Computed values

Within PBE0-D3(BJ), the gas-phase reaction Zn(GeH3)Cl → ZnCl + GeH3 is found to have a Zn-Ge distance to the leaving ligand in the reactant of 2.352 Å, a total Wiberg-Mayer bond order to the leaving ligand of 0.74, a relaxed force constant of the bond that breaks of 143 N/m, a Bader charge on the leaving ligand in the reactant of -0.06 e and an electronic dissociation energy to unrelaxed fragments of 291 kJ/mol.